DFT results

| compound | space group | case | theory | remark | result |
|---|---|---|---|---|---|
| Ge(100)-(2×1), with one H on each dimer atom | - | reaction Ge-H* + HfCl4 → Ge-HfCl3* + HCl (ligand exchange on a hydrogen-ended surface), 1.28 nm² cell | transition-state theory on rev-vdW-DF2//r²SCAN+rVV10 | not checked against measurements; the products lie above the transition state | lg(k/s⁻¹), adsorbed state → TS, at 300 °C 1.2; lg(k/s⁻¹), adsorbed state → TS, at 400 °C 2.9 |
| loss of one H atom from adsorbed HN(CH3)2 to the Al/Ni-terminated NiAl(110) surface, leaving N(CH3)2* and H* | - | - | rev-vdW-DF2 | - | N–H distance in the transition state, breaking bond 1.71 Å; ν‡ (magnitude of the imaginary frequency, fixed slab) 365 cm-1; net Bader charge of the adsorbate at the transition state -0.63 e; ZPVE correction to the forward barrier height -0.26 eV |
| Ag_Hf in a-Hf41Si11N48 | - | average over sites | RPBE on r²SCAN geometries | not checked against measurements; a learned potential made the glass; some hops end in hardly any well; sites were chosen for an easy hop of the host's atom | migration barrier into a neighboring Hf vacancy 0.31 eV |
| gas-phase reaction TiCl3(OPh) → TiCl3 + OPh | - | - | PBE0-D3(BJ) | - | Ti-O bond length to the leaving ligand in the reactant 1.736 Å; total Mayer-Wiberg bond order to the leaving ligand 1.13; relaxed force constant of the breaking bond 472 N/m; Q_Bader(L), L = leaving ligand, reactant geometry -0.46 e; electronic bond dissociation energy without fragment relaxation 368 kJ mol⁻¹ |
| beta-trisilicon tetranitride | P63/m, #176 | defect pair of a C-for-N substitution and a N vacancy defect (C_N–Vac_N), charge +2, on the N site with 3 Si at 1.73 Å and the N site with 3 Si at 1.73 to 1.74 Å, atom: Si with 1 C at 1.68 Å and 2 N at 1.69 Å, 1.7 Å from the defect | r²SCAN | - | Si Bader charge q (ground state) 2.81 e; Δq_Bader(Si) relative to the pristine bulk -0.27 e |
| gaseous Hf(CF3)(NMe2)3 | - | - | PBE0-D3(BJ) | - | Hf-C bond length (central atom to ligand) 2.320 Å; Hf-N bond length (central atom to ligand) 2.008 Å; intrinsic atomic orbital charge on the central Hf 1.30 e; Bader charge of the central Hf atom 2.38 e |
| NiSi2 (nickel disilicide) | Fm-3m, #225 | randomly distributed substitutional Ge on Si sites, Si-site fraction 18%, overall site fraction 12.1/100, no phonons, direction-averaged | PBEsol + Kubo-Greenwood | not checked against measurements; the extrapolation to zero broadening is over 20% unsure | residual resistivity ρ0 10.1 μΩ cm; residual electrical resistivity normalized by defect concentration 0.84 μΩ cm per % of sites |
| isolated neutral Li–B atom pair | - | b = 0 trajectory on the lowest electronic state found, as a function of relative translational energy | scalar-relativistic r²SCAN | not checked against measurements | closest-approach distance at 1000 eV 0.121 Å; closest-approach distance at 3000 eV 0.0539 Å |